First-principles data

## reaction CH$_3$OH* → CH$_3$O* + H* on Ru(0001) precovered with 2.9 TMM per nm², 1.02 nm² cell, tmm: trimethylenemethane
optB88-vdW//rev-vdW-DF2 results
remark: not checked against measurements
reaction energy (each species adsorbed separately): -0.40 eV

## the reaction CH3CH2I* → C2H5* + I* on Ir(111) precovered with 2.9 CH2CHCH2 per nm², 1.03 nm² cell
r2SCAN+rVV10//rev-vdW-DF2 results
remark: not checked against measurements
reaction energy (each species adsorbed separately): -1.45 eV

## *CHCCHCHCC + *O → *CCCHCHCC + *OH on Rh(100)
optB88-vdW//rev-vdW-DF2 results
remark: not checked against measurements
reaction energy (each species adsorbed separately): 0.11 eV

## surface reaction cyclo[C(CH$_2$CH$_3$)CH$_2$CH$_2$CH$_2$CH$_2$]* → cyclo[C(CH$_2$CH$_3$)CH$_2$CH$_2$CH$_2$CH]* + H* over the Al-terminated (10$\bar{1}$1) plane of Ni$_2$Al$_3$
r2SCAN+rVV10//rev-vdW-DF2 results
remark: not checked against measurements
reaction energy (each species adsorbed separately): -0.34 eV

## splitting of surface-bound SiI$_2$N(C(CH$_3$)(NCH$_3$))(CH$_3$) into surface-bound SiIN(C(CH$_3$)(NCH$_3$))(CH$_3$) and one iodine adatom on the CoSi$_2$(110) face terminated by both cobalt and silicon
r2SCAN+rVV10//rev-vdW-DF2 results
remark: not checked against measurements
reaction energy (each species adsorbed separately): -0.36 eV

## CHCHCHCHCCHCH* → CHCHCCHCCHCH* + H*, Al/Cu-terminated η2-CuAl(001), axes b < c < a
r2SCAN+rVV10//rev-vdW-DF2 results
remark: not checked against measurements
reaction energy (each species adsorbed separately): 0.04 eV

## hydrogen-passivated (2×1) reconstruction of the germanium (001) surface, outside the reaction site, reaction SiCl3* + H* → SiCl2* + HCl(g) (elimination from an adsorbed fragment; the group's Cl leaves with the other site's H, and its Si atom bonds to that site) at neighbouring atoms of two dimers in one row (Ge-SiCl3 and Ge-H), 2.56 nm² cell
RPBE//r2SCAN+rVV10 results
remark: not checked against measurements
reaction energy (to the separated products): 1.28 eV
reaction energy (to the adsorbed products, before desorption): 1.38 eV
desorption energy of the gaseous product: -0.11 eV

## the reaction CH3OH* → CH3O* + H* on Mo/Si-terminated tetragonal MoSi2(110)
optB88-vdW//rev-vdW-DF2 results
remark: not checked against measurements
reaction energy (each species adsorbed separately): -0.38 eV

## reaction hfac* + HI* → Hhfac* + I* on Cu(111), Hhfac: hexafluoroacetylacetone (enol), hfac: hexafluoroacetylacetonate
RPBE//rev-vdW-DF2 results
remark: not checked against measurements
reaction energy (each species adsorbed separately): -1.82 eV

## reaction TiCpCl3* + SiI3* → TiCpCl2* + SiClI3* on Si-terminated C49-TiSi2(021) (axes a < c < b)
RPBE//rev-vdW-DF2 results
remark: this method puts whole depositions too far uphill; an adsorbed state has a lower form, perhaps behind a barrier; the surface itself rearranges; an adsorbate has partly split
reaction energy (each species adsorbed separately): -0.64 eV

## the reaction Al(CH3CH(CH2)CH3)2* → Al(CH3CH(CH2)CH3)* + CH3CH(CH2)CH3* on Al-terminated D023-ZrAl3(110)
rev-vdW-DF2 results
remark: this method puts whole depositions too far uphill
reaction energy (each species adsorbed separately): -0.08 eV

## H$_2$O$_2$* → 2 OH* on Cl-precovered Mo(110) (8.9 Cl/nm²), 1.12 nm² cell
optB88-vdW//rev-vdW-DF2 results
remark: not checked against measurements; an adsorbed state may be short-lived; only a state on top of the layer, and a chemisorbed one may have been missed; the layer rearranges into a higher form than its reference, and a lower one may exist
reaction energy (each species adsorbed separately): -4.62 eV

## amorphous GeS$_2$ network, reaction S-S + CH3OH → S-OCH3 + H-S of one molecule with one S-S bond, at one 2.06 Å bond picked for a low transition state, with the attacked S bonded to 1 S and 1 Ge, and the leaving S to 1 S and 1 Ge at an angle of 93° to the bond
rev-vdW-DF2 on r2SCAN+rVV10 geometries results
remark: the same calculation in r2SCAN+rVV10 missed its lab check on reaction energies; a learned potential made the glass
reaction energy (from the free gas and the empty glass, negative if favourable): 0.73 eV

## the reaction CH2C* → CHC* + H* on Al/Cu-terminated θ-CuAl2(101)
rev-vdW-DF2 results
remark: not checked against measurements; the surface itself rearranges
reaction energy (each species adsorbed separately): 0.36 eV

## Si$_{0.5}$Ge$_{0.5}$(100)-(2×1), with one F on each dimer atom, etch step (*Ge)GeF3 → *GeF + GeF2(g) (GeF2 leaving; once the site has reacted with 2 F2), 1.22 nm² cell
HSE06-D3(BJ)//r2SCAN+rVV10 results
remark: not checked against measurements; one random arrangement of the alloy; other bonds change too
reaction energy (to the adsorbed products, before desorption): 0.80 eV

## hydrogenated amorphous silicon carbonitride (SiCN:H) with 21% H (modelled as Si46N32C26H28), reaction Si-N + HCl → Si-Cl + H-N of one molecule with one Si-N bond, at one 1.73 Å bond picked as typical, with the attacked Si bonded to 1 H, 2 N and 1 C, and the leaving N to 3 Si at angles of 123° and 126° to the bond
r2SCAN+rVV10 results
remark: this method missed its lab check on reaction energies; the glass is a bond-switching model; other bonds change too; this glass's gap and easiest reactions may be those of defects; the molecule splits at another bond first; the attacked bond doesn't fully break
reaction energy (from the free gas and the empty glass, negative if favourable): 2.29 eV